DFT results

Na2CaSnBr6 (R3)
functional: MACE-MPA-0 (machine-learned potential)
remark: without LO-TO splitting
highest zone-center phonon frequency: 175 cm⁻¹

ordered BeSn0.5Ge0.5As2 (I-4), +2% isotropic strain within the (001) plane
functional: r²SCAN
remark: without LO-TO splitting
highest zone-center phonon frequency: 519 cm⁻¹

AlB2N3 (P63mc), at 12 GPa
functional: r²SCAN
remark: without LO-TO splitting
highest zone-center phonon frequency: 1297 cm⁻¹

NbW3 (Immm), at 8 GPa
functional: SevenNet-0 (machine-learned potential)
remark: without LO-TO splitting
highest zone-center phonon frequency: 199 cm⁻¹

MgRhZn (Amm2), +3% (100) biaxial strain, out-of-plane dimension fixed
functional: GGA-PBEsol
remark: without LO-TO splitting
highest zone-center phonon frequency: 316 cm⁻¹

MgPt2Ni (Cmmm)
functional: MACE-MPA-0 (machine-learned potential)
remark: without LO-TO splitting
highest zone-center phonon frequency: 304 cm⁻¹

CaTi2Cu3 (P4/mmm)
functional: GGA-PBEsol
remark: without LO-TO splitting
highest zone-center phonon frequency: 226 cm⁻¹

CdVPd2 (P4/mmm)
functional: PET-OMAD-S (machine-learned potential)
remark: without LO-TO splitting
highest zone-center phonon frequency: 253 cm⁻¹